Computed values

bare α-Al2O3(0001) slab, ordered monolayer of the phosphonic acid C11H26NO3P (R-PO(OH)2 → RPO3H* + H*, R = 11-aminoundecyl, H* on a surface anion), molecular coverage 2.56 nm⁻², 1 per periodic cell | rev-vdW-DF2 (remark: this kind of calculation missed its lab check; protons moved, so the layer isn't quite the equation's product; includes a rearrangement of the surface) | ML thickness (top atom of uncoated substrate to top atom of film, leaving out H): 10.4 Å
amorphous Ga-Zn-O with Ga:Zn = 1:5, O atom (bonded to 5 Zn at 1.98 to 2.20 Å), no defects, quench #7 | HSE06 on r²SCAN geometries (remark: such values missed their lab check; a learned potential made the glass) | C_Q (e²qQ/h) of ¹⁷O: 2.31 MHz
ZrO2(-111) (monoclinic, hydroxylated, bridging OH at 4.5 nm⁻²), surface O atom (bonded to 2 Zr, and to Hf of the adsorbate; 0.4 Å below the adsorbate-free surface's top heavy atom) beside the adsorbed product of the step O-H* + O-Hf(NMe2)3* → (O)2Hf(NMe2)2* + HNMe2 (earlier: Hf(NMe2)4 binds at O-H and loses NMe2 as HNMe2), θ = 0.75 nm⁻² | r²SCAN ΔSCF on r²SCAN+rVV10 geometries (remark: its lab check passed, but had no case like this; the product may have lower forms) | O 1s BE (vs. E_vac of the adsorbate-free surface, one-point calibration to experiment): 534.23 eV | ΔBE(O 1s) vs. the substrate peak: -0.43 eV | initial-state contribution to the O 1s core-level shift relative to the substrate peak: -0.52 eV | final-state term of ΔEB(O 1s) relative to the substrate peak: 0.09 eV
amorphous In-Zn-O with In:Zn = 1:5, O atom (bonded to 4 Zn; 3.13 Å from the defect) at an O vacancy (charge 0; the missing O was bonded to 2 In and 2 Zn; nearest metals In at 1.2 Å, Zn at 2.0 Å, In at 2.5 Å, Zn at 2.7 Å and Zn at 3.6 Å) | LAK on r²SCAN geometries (remark: such values missed their lab check; a learned potential made the glass) | C_Q (e²qQ/h) of ¹⁷O: -1.82 MHz
β-ZrF4(100) with one added ZrF4 unit, added Zr atom (originally bonded to 6 F) carrying 2 N2H4, surface area of 1.54 nm² per cell | r²SCAN+rVV10 (remark: a state may be metastable) | atomic charge of Zr from Bader analysis: 2.77 e | sum of the Bader charges of the ligands: 0.39 e | outward displacement of the Zr atom: 0.03 Å | shortest bond distance from the Zr atom to the surface: 2.05 Å | number of surface bonds retained by the Zr atom: 4
otherwise unpassivated InSb(110) surface, reaction PH3(g) + Cl* → PH2* + HCl(g) (exchange with a surface group; the molecule's H atom bonds to the surface group's Cl atom, and the rest of the molecule stays on the surface) at a surface In atom, neighbouring Sb atom carrying H, lateral cell area 1.80 nm² | rev-vdW-DF2//r²SCAN+rVV10 (remark: not checked against measurements; the barrier may be largely the molecule's release from another site; the saddle may be that of another motion) | surface reaction barrier from the adsorbed reactant, E_act: 1.15 eV | ΔE‡ measured from the infinitely separated reactants: 0.47 eV | backward barrier from the adsorbed products: 0.04 eV | energetic span of the reaction path, desorption included (largest rise from any state to a later one): 1.59 eV
an extra O atom in amorphous Pd80Si20, in one cell, at the highest saddle of the easiest endless path, with nearby atoms Pd 2.04, Pd 2.04, Pd 2.08, Pd 2.25 Å away | r²SCAN (remark: a learned potential made the glass) | atoms-in-molecules (AIM) net charge on the O atom: -0.85 e | approximate partial molar volume of oxygen (per atom): 11.4 Å^3 | max. host atom displacement (Pd moves most): 0.79 Å
P-4m2 phase of InAlP2 with silicon substituted for 6.25% of its aluminum atoms (6.8×10²⁰ dopants per cm³), ordered alloy, periodic dopants in charge state q = 0, undoped lattice parameters from r2SCAN, w/o SOC | r²SCAN (remark: not checked against measurements) | theoretical undoped host band gap: 1.919 eV